rev-vdW-DF2 gives tetragonal Ga$_{2}$Co$_{5}$Fe in #139 (+2% uniaxial deformation along [100]) a computed band gap of 0.00 eV.
r²SCAN predicts that cubic ZnPtTaLi in #216 has a computed band gap of 1.13 eV.
r²SCAN gives orthorhombic Ni$_{5}$Si in #65 a computed band gap of 0.00 eV.
MS-PBEl predicts that Zr4MoN4 in I4/m (+1.5% biaxial strain in the (001) plane, other dimensions held) has a computed band gap of 0.00 eV.
PBEsol gives NiIr2Cu21 in P2/m a computed band gap of 0.00 eV.
r²SCAN predicts that Mg3BN3 in P4/mmm (+1.5% biaxial strain in the (100) plane, other dimensions held) has a computed band gap of 0.63 eV.
AM05 predicts that orthorhombic Rh$_{4}$La$_{3}$Ge$_{4}$ in #71 (biaxial ε$_{∥}$ = +3%, (001) plane) has a computed band gap of 0.00 eV.
HSE06 gives trigonal Sn$_{2}$Ag$_{2}$Ca$_{3}$As$_{4}$ in #164 (biaxial ε$_{∥}$ = +1%, (0001) plane) a computed band gap of 0.00 eV.
HISS gives monoclinic NbTa$_{4}$CrGe$_{6}$ in #10 a computed band gap of 0.00 eV.
LDA gives C7H5Br2NO2 in P-1 (-3% uniaxial strain along [001]) a computed band gap of 2.66 eV.
r2SCAN+rVV10 gives rhombohedral SrLi$_{2}$K$_{2}$P$_{2}$ in #166 (biaxial ε$_{∥}$ = -2%, (0001) plane) a computed band gap of 0.00 eV.
r²SCAN gives TiAuZn2 in P4/mmm a computed band gap of 0.00 eV.